formula	symmetry	case	theory	calculated band-gap energy [eV]	experiment
CsOsF6	R-3m	+1% uniaxial strain along [1-100], other dimensions held	r²SCAN	2.10	-
tetragonal Mo5Si3	I4/mcm	-	vdW-DF2	0.00	band gap = 0 eV (metallic, no gap)
ordered In0.5Ga0.5BAs2	P1	biaxially strained by +1.5% in the (001) plane, cell otherwise fixed	evGW0@r²SCAN	0.52	-
Al4CuNi2	C2/m	-	HSE	0.00	-